DFT results

Y2LuLaO6 (Pm, no. 6), -1% uniaxial strain along [100] | DFT (r2SCAN) | lowest zone-centre optic mode frequency (negative when imaginary) 82.06 cm-1 | average electronic part of the relative permittivity 4.252 | zero-frequency electronic refractive index (directional average) 2.062
vacancy-ordered double perovskite HfCs2Br6 (Fm-3m, no. 225) | hybrid DFT (HSE06) | calculated energy band gap 4.50 eV
ScIn3O6 (R-3, no. 148), on the lattice of Y3ScO6 | evGW0@r2SCAN | calculated min. direct gap 2.879 eV
Ca3S2BrCl (Cm, no. 8) | hybrid DFT (HSE06) | cell volume per atom 27.7 Å³ per atom
GaNi2Ta (P4/mmm, no. 123) | DFT (r2SCAN) | D(E) averaged from about 0.2 eV below to about 0.2 eV above EF 0.669 states/eV per atom | mean magnitude of the group velocity on the Fermi surface 4.808 10⁵ m/s | polarization-averaged intraband plasma energy 6.212 eV | ab-plane unscreened plasma frequency 6.685 eV | c-axis Drude plasma frequency 5.138 eV | orientation-averaged ρλ product 7.285 10⁻¹⁶ Ω m²
SnZnCuTi (Pmmm, no. 47) | PET-OMAD-S (machine-learned potential) | enthalpy of formation -0.24 eV/atom
TaCrSrBaO6 (F-43m, no. 216) | hybrid DFT (HSE06) (remark: not the ground state) | calculated energy band gap 3.77 eV
BaHSCl (P6_3mc, no. 186) | hybrid DFT (HSE06) | enthalpy of formation -1.66 eV/atom
Ga2Ni2ScLa (P-3m1, no. 164) | DFT (r2SCAN) | bulk resistivity × MFP, c direction 16.64 10⁻¹⁶ Ω m²
Sr3Se2Te (P-3m1, no. 164) | N12 (remark: without LO-TO splitting) | highest optical phonon frequency at Γ 173 cm-1
TeAsBr (P63mc) | rVV10 | calculated min. direct gap 0.807 eV
V2HfO4 (I4_1/amd, no. 141) | PET-OMat-S (machine-learned potential) | lowest zone-centre optic mode frequency (negative when imaginary) -142.4 cm-1
Ga2In4As3PSb2 (P1, no. 1) | hybrid DFT (HSE06) | conduction-band effective mass 0.03 m_e
MgBaCs2I2Br4 (I4/mmm, no. 139) | SG4 | average electronic part of the relative permittivity 3.189 | zero-frequency electronic refractive index (directional average) 1.786 | birefringence Δn (ne − no) 0.038
VMoAl2N4 (P3m1, no. 156) | TM | enthalpy of formation -0.86 eV/atom
Pb4Hg2SnTe7 (R3m) | DFT (r2SCAN) | cell volume per atom 32.5 Å³ per atom
InZr8 (I4/mmm, no. 139), on the lattice of Ti8In | DFT (r2SCAN) | D(E) averaged from about 0.2 eV below to about 0.2 eV above EF 0.769 states/eV per atom
ordered GaP0.2As0.8 (I-4, no. 82) | HLE17 | calculated energy band gap 0.87 eV; vs experimental value: GaP0.2As0.8 (alloy, F-43m): band gap 1.67 eV (polycrystal, 1e+17 carriers per cm³, 300 K, direct, electroreflectance)
InCr2B (P6_3/mmc, no. 194) | hybrid DFT (HSE06) (remark: doubtful) | compression modulus 53 GPa
ScZr4TiSi4 (P4/m) | PET-OMat-S (machine-learned potential) | cell volume per atom 18.3 Å³ per atom
Re3N (P-6m2, no. 187) | RPA@r2SCAN | enthalpy of formation -0.05 eV/atom
Sc4NSe3 (Cmmm) | DFT (r2SCAN) | cell volume per atom 18.1 Å³ per atom
Nb4C3 (I4/mmm), on the lattice of W4C3 | rev-vdW-DF2 | calculated energy band gap 0.00 eV
ordered Sc0.5Ga0.5N (R3m, no. 160) | PET-OMat-S (machine-learned potential) (remark: without LO-TO splitting) | highest optical phonon frequency at Γ 668 cm-1
Sn2GaAgBa (I-4m2, no. 119) | PET-MAD-S 1.6 (machine-learned potential) | cell volume per atom 27.3 Å³ per atom
PSeCl (P3m1) | DFT-LDA | C13 15.74 GPa | C33 41.03 GPa | C44 14.26 GPa | Poisson's ratio (Voigt–Reuss–Hill average) 0.243
Ga3InAs2Sb2 (Amm2, no. 38) | r2SCAN+D4 | cell volume per atom 26.9 Å³ per atom
MgCd3SSe3 (Pm, no. 6) | PET-OMat-S (machine-learned potential) | enthalpy of formation -0.80 eV/atom
L10 MnPt, +1.5% biaxial strain in the (110) plane | PBEsol+SOC | net magnetic moment μ 0.00 μB per atom
Al2PSbO8 (Cmmm, no. 65) | HSE06+BSE | lowest direct exciton binding energy 0.437 eV | refractive index n at 589 nm with electron-hole interaction 1.861
ScZnGa5 (P4/mmm) | BEEF-vdW | D(E) averaged from about 0.2 eV below to about 0.2 eV above EF 0.367 states/eV per atom
Sn3SeS5 (P3m1, no. 156) | rVV10 (remark: without LO-TO splitting) | highest optical phonon frequency at Γ 323 cm-1